When titanium at the Σ7 (111) twist grain boundary in fcc Cu (boundary loaded with 0.86 solute atoms per nm²) is calculated with DFT (PBEsol) (remark: the same calculation in r2SCAN missed its lab check), the ΔE$_{seg}$ of the lowest-energy segregation site vs. the most stable bulk Cu site (negative = favourable) is -0.21 eV.